DFT results

[PET-OMat-S (machine-learned potential)] cubic MoOS (F-43m), [001]–[110] shear strain: +1.8%: softest optical mode frequency at q = 0 (negative if unstable) = 300.9 1/cm